Simulation summary

crystal, symmetry, case, theory, surface energy [J m-2]
BaSrLuBiO6(001) surface, Pc, -, r2SCAN+rVV10, 1.28
Pr2C2I, C2/c, (100) surface, r2SCAN+rVV10, 0.55
CaTiF5(100) surface, C2/c, -, r²SCAN, 0.53
AcSn5, Immm, (103) surface, r²SCAN, 0.47
ZrRh(221) surface, Pm-3m, -, r²SCAN, 1.65
BiZr4Te3(20-21) surface, P-6m2, -, r²SCAN, 0.88
Nb5N6(10-12) surface, P6_3/mcm, -, r²SCAN, 1.98
Ti3C2(10-12) surface, P-3m1, -, r²SCAN, 1.98